Calculated properties

With r2SCAN+rVV10, we obtain for SnSr₃N (Cmmm) an atomic volume of 27.9 Å³/atom. Calculations on AlY₉Ge₃S₂₁ (R3) with r2SCAN meta-GGA yield an atomic volume of 21.4 Å³/atom. With r2SCAN meta-GGA, we obtain for SrAgSi3 (I4mm) an atomic volume of 19.8 Å³/atom. Calculations on Rh₂CrMg (P4/mmm) with r2SCAN meta-GGA yield an atomic volume of 14.2 Å³/atom.